First-principles data

Calculations on ScTiFe4 (F-43m) with r2SCAN+rVV10 (remark: doubtful) yield a formation energy of -0.22 eV/atom.
Calculations on Al$_{4}$SiGe$_{3}$P$_{4}$ (Cm, no. 8) with HSE06 hybrid DFT yield a formation energy of -0.42 eV/atom.
With TASK, we obtain for rutile SnO$_{2}$ (P4$_{2}$/mnm, no. 136) (+3% biaxial strain in the (100) plane, other dimensions held) a calculated band gap of 2.04 eV. As measured, unstrained SnO2 (P42/mnm) has a band gap of 3.47 eV (298 K).
With HSE06 hybrid DFT, we obtain for Au$_{3}$InSb$_{2}$ (gold indium antimonide) (I4/mmm, no. 139) a formation energy of -0.06 eV/atom.
Calculations on Mo3S5Se (R3) with PBEsol+DMFT yield a largest lasting moment of a d shell in the paramagnet of 0.032 μB and a largest instantaneous moment of a d shell of 1.728 μB.
With rSCAN, we obtain for the Ta-Cr-Mn compound TaCr$_{2}$Mn (F-43m, no. 216) a density of states within about 0.2 eV of the Fermi level of 0.516 states/eV per atom and a mean Fermi velocity of 2.558 10⁵ m/s.
Calculations on RbKI$_{2}$O$_{6}$ (Pm, no. 6) with GGA-PBEsol yield a hole mass (harmonic mean over directions) of 0.524 m_e.
Calculations on Ga$_{4}$AlBN$_{2}$As$_{4}$ (Cm, no. 8) with rev-vdW-DF2 yield a calculated band gap of 0.00 eV.
With PBEsol+DMFT, we obtain for CuSiS$_{3}$ (Pmma, no. 51) a largest lasting moment of a d shell in the paramagnet of 0.024 μB, a largest instantaneous moment of a d shell of 0.376 μB and a mass enhancement of the quasiparticles of 1.004.
Calculations on SnGeSi (Imm2) with DFT-LDA (remark: doubtful: the gap is so narrow that the bands may be crossed or inverted) yield a calculated smallest direct gap of 0.167 eV.
Calculations on In$_{4}$Al$_{3}$Sb$_{6}$As (R3m, no. 160) with HSE12 yield a volume of 31.4 Å³/atom.
With PET-OMat-S (machine-learned potential), we obtain for the Rh-Ni-Cu compound RhNiCu$_{2}$ (Pmm2, no. 25) a formation energy of 0.05 eV/atom.
Calculations on the W-Ir compound WIr$_{5}$ (Cmmm, no. 65) with PET-OMAD-S (machine-learned potential) yield a formation energy of -0.22 eV/atom.
With HSE06 hybrid DFT, we obtain for BaPd2P4 (I4/mmm) a calculated band gap of 0.00 eV.
With PET-MAD-S 1.6+D3(BJ) (machine-learned potential), we obtain for W$_{4}$S$_{7}$Se (Cm, no. 8) (remark: without LO-TO splitting) a highest zone-center phonon frequency of 424 cm-1.
Calculations on WB2 (R-3m) with HSE06 hybrid DFT (remark: without LO-TO splitting) yield a highest zone-center phonon frequency of 932 cm-1.
With GGA-PBEsol, we obtain for GaAlB$_{2}$N$_{4}$ (Pm, no. 6) (+3% biaxial strain in the (010) plane, other dimensions held) an energy relative to the unstrained cell of 31.11 meV/atom and a mean in-plane stress, positive in tension of 19.14 GPa.
With PET-OMat-S (machine-learned potential), we obtain for the La-Y-Al compound LaYAl$_{2}$ (P4/mmm, no. 123) a formation energy of -0.40 eV/atom.
With GGA-PBEsol, we obtain for Ba$_{2}$YAg$_{5}$S$_{6}$ (barium yttrium silver sulfide) (C2/m, no. 12) (+1% biaxial strain in the (010) plane, other dimensions held) an energy relative to the unstrained cell of 1.999 meV/atom and a mean in-plane stress, positive in tension of 1.412 GPa.
Calculations on Li$_{2}$BeZnSb$_{2}$ (lithium beryllium zinc antimonide) (P-4m2, no. 115) with SOGGA yield a bulk modulus of 52 GPa.
Calculations on the Mg-Ta-Ir compound MgTaIr$_{2}$ (P4/mmm, no. 123) with TPSS yield a density of states within about 0.2 eV of the Fermi level of 0.584 states/eV per atom and a mean Fermi velocity of 5.690 10⁵ m/s.
With r2SCAN meta-GGA, we obtain for ZrZn2Ga (I4/mmm) a density of states within about 0.2 eV of the Fermi level of 0.523 states/eV per atom, a mean Fermi velocity of 6.085 10⁵ m/s, a Drude plasma energy (mean over directions) of 5.760 eV, a Drude plasma energy (in the basal plane) of 5.307 eV, a Drude plasma energy (along c) of 6.572 eV and a resistivity times mean free path, ρλ (mean over directions) of 9.993 10⁻¹⁶ Ω m².
With r2SCAN meta-GGA, we obtain for SrZrBi$_{2}$O$_{8}$ (strontium zirconium bismuth oxide) (C2/m, no. 12) a volume of 14.5 Å³/atom.
Calculations on the La-Cu-Ga compound La$_{2}$CuGa (Pmm2, no. 25) with WC yield a calculated band gap of 0.00 eV.